Simulation summary

Mg on Si's site next to Si on N's site in β-Si3N4 [P63/m] (charge +1, on the N site with 3 Si at 1.73 Å) was studied in r2SCAN (remark: such values missed their lab check), where its initial-state shift in N 1s core-electron binding energy (ΔCEBE) from its perfect-crystal value, for a single atom 1.8 Å from the defect center equals 0.64 eV, its ΔEB(N 1s) relative to the perfect crystal (initial state, mean of 2 atoms 1.9 Å from the defect centre) equals 0.55 eV, its initial-state shift in N 1s core-electron binding energy (ΔCEBE) from its perfect-crystal value, for a single atom 2.9 Å from the defect center equals 1.31 eV, its ΔEB(N 1s) relative to the perfect crystal (initial state, mean of 2 atoms 3.1 Å from the defect centre) equals 0.92 eV, its ΔEB(N 1s) relative to the perfect crystal (initial state, mean of 2 atoms 3.4 Å from the defect centre) equals 0.67 eV and its initial-state shift in N 1s core-electron binding energy (ΔCEBE) from its perfect-crystal value, for a single atom 3.5 Å from the defect center equals 0.55 eV.